DFT results

| crystal | symmetry | method | remark | formation energy referenced to the P4̄m2 phases of GaAlAs₂ and GaAlP₂ [meV atom⁻¹] |
|---|---|---|---|---|
| Ga₂Al₂As₃P | Fmm2, no. 42 | HSE06+D4 | doubtful: it includes the strain energy of another functional's geometry | 3.150 |